First-principles data

- Mg4ZnS3Se2 in Cm: BLYP volume per atom 25.3 Å³ per atom
- Pt2Mo-type VNi₂ in Immm, #71, [001] axis strained uniaxially by +3%: HSE06 calculated energy gap 0.00 eV
- Ga4PAs2Sb in Pmm2: PBEsol lowest optical phonon frequency at Γ (imaginary shown as negative) 53.21 1/cm, directionally averaged lattice thermal conductivity κL at room temperature 19.41 W/(m·K), κl,avg (300 K, no isotope scattering) 19.78 W/(m·K)
- ordered In₀.₅Ga₀.₂₅Al₀.₂₅P in P-4m2, #115: PBEsol (remark: without LO-TO splitting) maximum zone-center phonon frequency (no LO-TO splitting) 422 1/cm